Simulation summary

When WO3 (space group Pm-3m) (+2% biaxial strain in the (110) plane) is calculated with revTPSS (remark: without LO-TO splitting), the highest-frequency Γ mode without LO–TO splitting is 580 cm^-1. We ran PET-MAD-S 1.6 (machine-learned potential) on NbW2Ga6 (space group C222) (remark: without LO-TO splitting) and found that its highest-frequency Γ mode without LO–TO splitting is 260 cm^-1. When dhcp silver (-0.75% uniaxial strain along [1-100]) is calculated with SCC-DFTB (tight binding) (remark: without LO-TO splitting), the highest-frequency Γ mode without LO–TO splitting is 106 cm^-1. We ran SevenNet-l3i5 (machine-learned potential) on zinc gallium indium oxide (Zn2GaIn3O8) (space group Cm, No. 8) (remark: without LO-TO splitting) and found that its highest-frequency Γ mode without LO–TO splitting is 660 cm^-1.